Simulation summary

With LAK + Boltzmann transport with a constant relaxation time, we obtain for zirconium palladium antimonide (ZrPdSb) (space group Pnma) (r2SCAN structure, axes b < a < c) (remark: the same calculation in r2SCAN missed its lab check on Hall coefficients for a constant mean free path) an ordinary weak-field Hall coefficient at 295 K (negative if electron-like) (field along a) of 10.9 ×10⁻¹⁰ m³/C, an ordinary weak-field Hall coefficient at 295 K (negative if electron-like) (field along b) of 4.34 ×10⁻¹⁰ m³/C, an ordinary weak-field Hall coefficient at 295 K (negative if electron-like) (field along c) of 8.86 ×10⁻¹⁰ m³/C and an ordinary weak-field Hall coefficient at 295 K (negative if electron-like) (averaged over directions) of 8.02 ×10⁻¹⁰ m³/C.
With HSE06 ΔSCF on r²SCAN geometries, we obtain for an In atom (neighbours O at 2.08, 2.13 and 2.26 Å; H at 1.69 Å; nearest metal Ga at 3.37 Å; 1.69 Å from the defect) at an O vacancy holding one H (charge -1; as H on metal; the missing O was bonded to 2 In and 1 Zn; nearest metals Zn at 1.7 Å, In at 1.7 Å, In at 2.3 Å, Zn at 3.2 Å and In at 3.3 Å) in low-density amorphous InGaZnO4 (5.53 g/cm³) (remark: not checked against measurements; a learned potential made the glass; metals trap two of the electrons, and in HSE06 such forms are almost never as stable as charge +1; without the cell's charged background, about 0.2 eV higher per unit of positive charge) a core-level In 3d binding-energy shift (relative to its element's mean in the defect-free film) of -0.08 eV.
Calculations on the adsorbed product of the step MoO2Cl2 → MoO2Cl* + Cl* on bare (111) surface of cubic bixbyite In2O3 (coverage 0.56 per nm²) with r²SCAN on r²SCAN+rVV10 geometries (remark: the product may have lower forms) yield a shift of the vacuum level by the adsorbate (relative to the adsorbate-free surface) of 0.14 eV.
Calculations on an isolated Fe⁰–Cd⁰ atom pair (lowest electronic state found, classical scattering by the repulsive part of the potential, by centre-of-mass energy) with scalar-relativistic LDA (remark: not checked against measurements) yield a momentum-transfer cross section (at 100 eV) of 4.23 Å², a momentum-transfer cross section (at 300 eV) of 2.60 Å², a momentum-transfer cross section (at 1000 eV) of 1.41 Å² and a momentum-transfer cross section (at 3000 eV) of 0.761 Å².
With PBE0-D3(BJ)//ωB97X-D3(BJ), we obtain for the gas-phase dissociative electron attachment e⁻ + TaF5(PMe3) → TaF5⁻ + PMe3 (remark: not checked against measurements) a thermochemical threshold energy at 0 K of 0.19 eV.
With DFT (r2SCAN), we obtain for a Ga dopant on an Al site next to the O vacancy in α-Al2O3 (space group R-3c) (charge 0, atom: O with 3 Al at 1.83 to 1.93 Å and 1 Ga at 2.17 Å, 2.2 Å from the defect) a Bader charge of O (ground state) of -1.62 e and a change in the Bader charge of O (from the perfect crystal) of 0.06 e.
With ωB97M-V/SMD//B3LYP-D4, we obtain for the reaction of the OH⁻ anion with Ti(OH)3–OTi(OH)3 (model compound for TiO2) that cleaves the Ti–O linkage in water (3 further explicit waters, etchant at 1 mol/L, hydrolysis) (remark: this method missed its lab check; includes the metal's uptake of water; the metal may hold too few waters; forms with a further bridge, which can be much lower, were left out) an electronic energy of the reactant complex relative to the separated reactants of -140.5 kJ/mol, an electronic energy of the transition state relative to the separated reactants (Ti-O breaks) of -101.9 kJ/mol and an electronic energy of the product complex relative to the separated reactants of -108.0 kJ/mol.
With PBE0-D3(BJ), we obtain for gaseous [BH2(NEtMe)]2 a B-H distance (centre to ligand) of 1.207 Å, a B-N distance (centre to ligand) of 1.596 Å, an intrinsic atomic orbital charge on the central B of -0.11 e, a Bader charge on the central B of 1.97 e and a distance between the two central atoms of 2.172 Å.
With RPBE on r²SCAN geometries, we obtain for Ti_Ru at the (0001) I1 stacking fault in Ru (space group P63/mmc) (remark: not checked against measurements) a segregation energy (on the site nearest the fault plane, negative if bound) of -0.155 eV.
Calculations on the polar dissociation of an isolated FeCl(CO)4 molecule to FeCl(CO)3⁻ and CO⁺ by electron impact with B2GP-PLYP-D3(BJ)//ωB97X-D3(BJ) (remark: not checked against measurements; the double hybrid and the other functionals disagree; spin-contaminated) yield a thermochemical threshold energy at 0 K of 13.30 eV.
Calculations on Al in place of Hf at the 180° domain wall on (100) in polar orthorhombic (Pca21) HfO2 (with the tetragonal pattern kept and the polar layers in register, charge -1, defect at (0, 0, 0) of the non-polar parent's cell, one defect per 51 Å² of wall) with r²SCAN+rVV10 (remark: not checked against measurements; the fixed cell favours places midway through a step; uncorrected for its images' field, which can attract the wall) yield a binding energy to the wall (positive if they attract) of 0.090 eV.
With HSE06 ΔSCF, we obtain for an O atom (bonded to 3 Al at 1.78 to 1.83 Å; 2.5 Å from the defect's centre; 2.5 Å into the amorphous Al2O3 from the interface) at an O vacancy (charge 0; 3.3 Å into the amorphous Al2O3 from the interface) in a stack of overlayer of Al2O3 on (001)-oriented In0.5Ga0.5As terminated by cations (remark: atoms' shifts narrowly missed their lab check; one small model of the interface; the alloy is an ordered stand-in) a core-level O 1s binding-energy shift (relative to the same atom without the defect) of -0.13 eV.
With DFT (r2SCAN), we obtain for an O atom (bonded to 4 Ga; 3.08 Å from the defect) at interstitial H (charge -1; as a hydroxyl; nearest metals Ga at 2.3 Å, Ga at 2.4 Å, In at 2.6 Å, Ga at 2.8 Å and Ga at 3.0 Å) in amorphous In-Ga oxide (In:Ga = 1:5) (remark: not checked against measurements; a learned potential made the glass; metals trap two of the electrons, and in HSE06 such forms are almost never as stable as charge +1; without the cell's charged background, about 0.2 eV higher per unit of positive charge; with the core hole its sign may differ) an initial-state O 1s binding-energy shift (relative to its element's mean in the defect-free film) of 0.55 eV and an initial-state O 1s binding-energy shift (relative to the same atom without the defect) of -0.10 eV.
With DFT (PBEsol), we obtain for vacancy-compensated antipolar Pbca-ZrO2 (3.12 cation% La, 3.12 cation% Gd, 1.56% of O sites vacant) (stress-free, one quasi-random Zr30LaGdO63 cell) (remark: not checked against measurements) a shortest edge of the pseudocubic cell of 5.043 Å, a middle edge of the pseudocubic cell of 5.107 Å and a longest edge of the pseudocubic cell of 5.268 Å.
With r²SCAN+rVV10, we obtain for an isolated slab with 6 metal-atom layers built from bulk P21/c ZrO2 in the (100) orientation (with 1 HF taken up on each face per 28 Å² cell) (remark: not checked against measurements) a mean bond length of OH bound to 2 cations (at the surface) of 2.12 Å and a mean Bader charge of OH bound to 2 cations (at the surface) of -0.65 e.
Calculations on HfO2 in the tetragonal P42/nmc structure with Tm replacing 12.5% of the cations, charge-balanced by vacancies on 3.12% of the O sites (stress-free, one quasi-random Hf28Tm4O62 cell) with DFT-LDA (remark: not checked against measurements; the tetragonal cell is distorted, and is tetragonal only on average; the cell is held, and may deform if free; nearer to cubic than to tetragonal) yield a mean optical permittivity of 5.07.